Simulation summary

According to r²SCAN+rVV10, the reaction Ru(C5H5)* + H2 → RuH(C5H5)* + H* (with that H on an atom that held the fragment) on methylated amorphous SiO2 (a model of SiOCH), with 2.8 Si-CH3 and 1.4 OH per nm², carrying the product of O-H* + RuCp2 → O-Ru(C5H5)* + CpH (1.45 nm² cell) (remark: one patch of a glass that a learned potential made; the slab may have a lower form) has a H–O separation at the saddle point for the bond that forms of 1.18 Å, a Ru–H separation at the saddle point for the bond that forms of 1.76 Å, a transition-state distance of the cleaved H-H bond of 1.12 Å and a lower limit of the transition-state imaginary frequency of 970 1/cm. According to ωB97M-V/SMD//B3LYP-D4, the first transition state in the aqueous cleavage of the Si-O bond of SiF3-OB(OH)3⁻ (a cluster model of borosilicate glass) by water (3 further explicit waters, in pure water, associative path; at this point: Si-O forms) has a Wiberg bond index (WBI) for the Si-O bond to the departing group of 0.87, a net atomic charge of the silicon centre from intrinsic atomic orbitals of 2.06 e, an IAO atomic charge on the departing O atom of -0.91 e and a forming-bond Si–O Wiberg index of 0.16. According to harmonic transition-state theory on optB88-vdW//rev-vdW-DF2, CHC(O)O* + O* -> CC(O)O* + OH* on Ru (101̄5) (remark: the same calculation in rev-vdW-DF2 missed its lab check on barriers) has a log10 of the forward rate constant in site⁻¹ s⁻¹ at 200 °C and unit coverages of -3.7, a log10 of the forward rate constant in site⁻¹ s⁻¹ at 300 °C and unit coverages of -0.7, a log10 of the forward rate constant in site⁻¹ s⁻¹ at 400 °C and unit coverages of 1.4 and a base-10 logarithm of the per-site reverse rate constant in s⁻¹ at 300 °C and unit coverages of -3.0. At the r²SCAN on HSE06 geometries level, the P_O defect in monoclinic IGZO (#10) (Ga and Zn ordered in rows, charge +2, spin 1/2, on the O site with 2 Ga and 2 Zn at a mean 2.03 Å, about C1 symmetry, nucleus: O with 1 Ga at 1.96 Å and 3 In at 2.18 to 2.33 Å, 2.77 Å from the atom with the most spin) (remark: this charge is never the stable one) shows a ¹⁷O NQCC of -1.59 MHz and a Voronoi atomic spin population ρ of 0.041 electrons.